cubic rubidium thallium calcium fluoride (RbTlCa2F6) in Fm-3m, #225
functional: r2SCAN shifted to the HSE06 gap
E_onset (direct absorption, α = 10/μm): 6.85 eV
direct absorption coefficient at 589 nm: 0.00 per μm
photovoltaic efficiency limit of a 0.5 μm film from direct optical transitions: 0.0 %

cubic sodium thallium gallium fluoride (NaTl2GaF6) in Fm-3m, #225
functional: r2SCAN shifted to the HSE06 gap
E_onset (direct absorption, α = 10/μm): 5.69 eV
direct absorption coefficient at 589 nm: 0.00 per μm
photovoltaic efficiency limit of a 0.5 μm film from direct optical transitions: 0.0 %

monoclinic strontium yttrium iron oxide (Sr3YFe2O8) in Cm, #8
functional: r2SCAN+U shifted to the HSE06 gap
E_onset (direct absorption, α = 10/μm): 1.47 eV
direct absorption coefficient at 589 nm: 35 per μm
photovoltaic efficiency limit of a 0.5 μm film from direct optical transitions: 27.0 %

Ra2YbTaO6 in Fm-3m
functional: r2SCAN shifted to the HSE06 gap
E_onset (direct absorption, α = 10/μm): 4.87 eV
direct absorption coefficient at 589 nm: 0.00 per μm
photovoltaic efficiency limit of a 0.5 μm film from direct optical transitions: 0.0 %

orthorhombic rubidium rhodium selenide (Rb2RhSe2) in Immm, #71
functional: r2SCAN+rVV10 shifted to the HSE06 gap
E_onset (direct absorption, α = 10/μm): 1.55 eV
photovoltaic efficiency limit of a 0.5 μm film from direct optical transitions: 29.3 %

rock-salt ILi
functional: r2SCAN shifted to the HSE06 gap with spin–orbit coupling
E_onset (direct absorption, α = 10/μm): 5.49 eV
direct absorption coefficient at 589 nm: 0.00 per μm
photovoltaic efficiency limit of a 0.5 μm film from direct optical transitions: 0.0 %

winstanleyite (O8Te3Ti)
functional: r2SCAN shifted to the HSE06 gap
E_onset (direct absorption, α = 10/μm): 4.30 eV
direct absorption coefficient at 589 nm: 0.00 per μm
photovoltaic efficiency limit of a 0.5 μm film from direct optical transitions: 0.0 %

cubic gadolinium vanadium fluoride (GdVF6) in Fm-3m, #225
functional: r2SCAN+U shifted to the HSE06 gap
E_onset (direct absorption, α = 10/μm): 7.63 eV
direct absorption coefficient at 589 nm: 0.00 per μm
photovoltaic efficiency limit of a 0.5 μm film from direct optical transitions: 0.2 %

cubic cesium potassium thallium fluoride (Cs2KTlF6) in Fm-3m, #225
functional: r2SCAN shifted to the HSE06 gap
E_onset (direct absorption, α = 10/μm): 6.84 eV
direct absorption coefficient at 589 nm: 0.00 per μm
photovoltaic efficiency limit of a 0.5 μm film from direct optical transitions: 0.0 %

cubic calcium iron hydride (Ca2FeH6) in Fm-3m, #225
functional: r2SCAN shifted to the HSE06 gap
E_onset (direct absorption, α = 10/μm): 5.37 eV
direct absorption coefficient at 589 nm: 0.00 per μm
photovoltaic efficiency limit of a 0.5 μm film from direct optical transitions: 0.0 %

cubic francium rubidium iron fluoride (Fr2RbFeF6) in Fm-3m, #225
functional: r2SCAN+U shifted to the HSE06 gap
E_onset (direct absorption, α = 10/μm): 6.57 eV
direct absorption coefficient at 589 nm: 0.00 per μm
photovoltaic efficiency limit of a 0.5 μm film from direct optical transitions: 0.0 %